compound	method	remark	result
InP0.4375As0.5625–Al0.5625In0.4375As heterointerface, (001) orientation, at the in-plane lattice constant of InP	HSE06 + spin-orbit coupling	-	CBO (second layer − the first layer) 0.576 eV; VBO (first layer − the second layer) 0.185 eV; computed energy gap of the first layer 0.767 eV; computed energy gap of the second layer 1.53 eV
Ga0.8125In0.1875As–Al0.8125In0.1875P heterointerface, (001) orientation, at the in-plane lattice constant of GaAs	HSE06 + spin-orbit coupling	-	CBO (second layer − the first layer) 0.0542 eV; VBO (first layer − the second layer) 0.950 eV; computed energy gap of the first layer 1.03 eV; computed energy gap of the second layer 2.04 eV
Ga0.4375In0.5625As–In0.4375Al0.5625As0.625P0.375 heterointerface, (001) orientation, at the in-plane lattice constant of InP	HSE06 + spin-orbit coupling	-	CBO (second layer − the first layer) 0.785 eV; VBO (first layer − the second layer) 0.380 eV; computed energy gap of the first layer 0.601 eV; computed energy gap of the second layer 1.77 eV
Ga0.25In0.75As–Al0.3125In0.6875P heterointerface, (001) orientation, at the in-plane lattice constant of InP	HSE06 + spin-orbit coupling	-	CBO (second layer − the first layer) 0.845 eV; VBO (first layer − the second layer) 0.542 eV; computed energy gap of the first layer 0.448 eV; computed energy gap of the second layer 1.83 eV
PbTi0.5Zr0.5O3–potassium tantalate heterointerface, (001) orientation, at the in-plane lattice constant of YLuO3	a dielectric-dependent hybrid + spin-orbit coupling	this method failed a lab check: barrier for electrons	CBO (second layer − the first layer) -0.441 eV
GaSb0.25As0.75–In0.4375Ga0.5625As0.75Sb0.25 heterointerface, (001) orientation, at the in-plane lattice constant of In0.375Al0.625As	HSE06 + spin-orbit coupling	-	CBO (second layer − the first layer) -0.185 eV; VBO (first layer − the second layer) -0.104 eV; computed energy gap of the first layer 0.742 eV; computed energy gap of the second layer 0.453 eV
NaSb0.5Ta0.5O3–lead titanate heterointerface, (001) orientation, at the in-plane lattice constant of CaTiO3	a dielectric-dependent hybrid + spin-orbit coupling	this method failed a lab check: barrier for electrons	CBO (second layer − the first layer) -1.22 eV
Cd0.4375Zn0.5625Se–Mg0.75Zn0.25Se heterointerface, (001) orientation, at the in-plane lattice constant of Zn0.625Cd0.375Se	HSE06 + spin-orbit coupling	-	CBO (second layer − the first layer) 0.698 eV; VBO (first layer − the second layer) 0.640 eV; computed energy gap of the first layer 1.80 eV; computed energy gap of the second layer 3.14 eV
GaSb0.9375As0.0625–aluminum arsenide heterointerface, (001) orientation, at the in-plane lattice constant of In0.47Al0.53As	HSE06 + spin-orbit coupling	-	CBO (second layer − the first layer) -0.281 eV; VBO (first layer − the second layer) 1.29 eV; computed energy gap of the first layer 0.666 eV; computed energy gap of the second layer 1.67 eV
Ge0.8125Si0.1875–Si0.1875Ge0.71875Sn0.09375 heterointerface, (001) orientation, at the in-plane lattice constant of Si0.125Ge0.875	HSE06 + spin-orbit coupling	-	CBO (second layer − the first layer) -0.00779 eV; VBO (first layer − the second layer) -0.188 eV; computed energy gap of the first layer 0.892 eV; computed energy gap of the second layer 0.696 eV
indium arsenide–Al0.3125Ga0.6875As0.5625Sb0.4375 heterointerface, (001) orientation, at the in-plane lattice constant of InP	HSE06 + spin-orbit coupling	-	CBO (second layer − the first layer) 0.869 eV; VBO (first layer − the second layer) -0.0574 eV; computed energy gap of the first layer 0.319 eV; computed energy gap of the second layer 1.13 eV
In0.125Ga0.875As0.25Sb0.75/In0.4375Al0.5625As0.5625Sb0.4375 on InAs(001)	HSE06 + spin-orbit coupling	-	CBO (second layer − the first layer) 0.312 eV; VBO (first layer − the second layer) 0.463 eV; computed energy gap of the first layer 0.344 eV; computed energy gap of the second layer 1.12 eV